DFT results

Compound	Functional	Remark	Fragmentation energy at 0 K [eV]
the gas-phase dissociation Ta(NEt)F3⁺ → Ta(NEt)F2⁺ + F	ωB97M-V//ωB97X-D3(BJ)	not checked against measurements	5.18
gas-phase dissociation BMe(OEt)⁺ → BMe + OEt⁺ (rearranged)	ωB97M-V//ωB97X-D3(BJ)	not checked against measurements	5.37